Calculated properties

With CCSD(T)//ωB97X-D3(BJ), we obtain for gaseous TiI (name: titanium monoiodide) a vertical ionization potential of 6.91 eV. With PBE0-D3(BJ)//ωB97X-D3(BJ), we obtain for gaseous GaHCl (name: chlorohydridogallium) (remark: not checked against measurements) a vertical ionization potential of 8.67 eV, an adiabatic ionization energy of 7.57 eV, an electron affinity (vertical) of 1.35 eV, an electron affinity E(optimized neutral) − E(optimized anion) of 1.88 eV and a negative-ion vertical detachment energy of 2.27 eV. Calculations on gaseous GeCl2(NMe3) (name: dichloro(trimethylamine)germanium) with ωB97M-V//ωB97X-D3(BJ) (remark: not checked against measurements) yield a vertical ionization potential of 8.84 eV, an adiabatic ionization energy of 8.22 eV, an adiabatic electron affinity for forming the anion as weakly bound fragments of 0.49 eV and a VDE (anion optimizes to a loose complex of fragments) of 1.79 eV. Calculations on gaseous Ta(CF3)Cl4 (name: tetrachloro(trifluoromethyl)tantalum) with ωB97M-V//ωB97X-D3(BJ) (remark: not checked against measurements) yield a vertical ionization potential of 11.05 eV, an adiabatic ionization energy of 9.14 eV, an electron affinity (vertical) of 2.42 eV, an electron affinity E(optimized neutral) − E(optimized anion) of 2.91 eV and a negative-ion vertical detachment energy of 3.36 eV. Calculations on gaseous ReF3 (name: rhenium trifluoride) with PBE0-D3(BJ)//ωB97X-D3(BJ) (remark: not checked against measurements) yield a vertical ionization potential of 8.93 eV, an adiabatic ionization energy of 8.81 eV, an electron affinity (vertical) of 0.88 eV, an electron affinity E(optimized neutral) − E(optimized anion) of 1.83 eV and a negative-ion vertical detachment energy of 2.11 eV. With r2SCAN-D4//ωB97X-D3(BJ), we obtain for gaseous BMe3(NH3) (name: amminetrimethylboron) (remark: not checked against measurements) a vertical ionization potential of 9.18 eV and an adiabatic ionization energy of 8.16 eV. With PBE0-D3(BJ)//ωB97X-D3(BJ), we obtain for gaseous Si3H8 (name: trisilane) a vertical ionization potential of 9.84 eV and an adiabatic ionization energy of 9.03 eV. With ωB97M-V//ωB97X-D3(BJ), we obtain for gaseous GeH(NH2) (name: amidohydridogermanium) (remark: not checked against measurements) a vertical ionization potential of 9.08 eV, an adiabatic ionization energy of 8.71 eV, an electron affinity E(optimized neutral) − E(optimized anion) of 0.10 eV and a negative-ion vertical detachment energy of 0.35 eV.